{"formula": "WMoO6", "sg": "Amm2", "case": "+3% biaxial strain parallel to (001)", "xc": "rev-vdW-DF2", "E_strained − E_unstrained [meV per atom]": 29.61, "average in-plane normal stress (+ tensile, − compressive) [GPa]": 12.46}
{"formula": "Ga2AlAs3", "sg": "P3m1", "case": "+1.2% biaxial strain parallel to (0001)", "xc": "GFN1-xTB (tight binding)", "E_strained − E_unstrained [meV per atom]": 2.687, "average in-plane normal stress (+ tensile, − compressive) [GPa]": 1.499}
{"formula": "InGaPSb", "sg": "P3m1", "case": "+1.2% biaxial strain in the (0001) plane", "xc": "PBE", "E_strained − E_unstrained [meV per atom]": 2.803, "average in-plane normal stress (+ tensile, − compressive) [GPa]": 1.365}
{"formula": "Rb4HCl3", "sg": "P4/mmm", "case": "biaxially strained by -1.5% in the (100) plane, cell otherwise fixed", "xc": "PBEsol+D3", "E_strained − E_unstrained [meV per atom]": 1.725, "average in-plane normal stress (+ tensile, − compressive) [GPa]": -0.569}
{"formula": "cubic WO3", "case": "+1.6% biaxial strain parallel to (110)", "xc": "r2SCAN", "E_strained − E_unstrained [meV per atom]": 9.534, "average in-plane normal stress (+ tensile, − compressive) [GPa]": 7.052}
{"formula": "Sr2ScNbO6", "sg": "I4/m", "case": "-1.5% [100] uniaxial strain", "xc": "PBEsol", "E_strained − E_unstrained [meV per atom]": 2.083, "axial stress under uniaxial loading (tensile positive) [GPa]": -3.239}
{"formula": "PtZnSeTe", "sg": "P4/mmm", "case": "-2.4% uniaxial strain along [110]", "xc": "PET-MAD-S 1.6 (machine-learned potential)", "E_strained − E_unstrained [meV per atom]": 6.830, "axial stress under uniaxial loading (tensile positive) [GPa]": -4.595}
{"formula": "wurtzite GaAs", "sg": "P63mc", "case": "-0.75% uniaxial strain along [0001]", "xc": "PBE", "E_strained − E_unstrained [meV per atom]": 0.523, "axial stress under uniaxial loading (tensile positive) [GPa]": -0.943}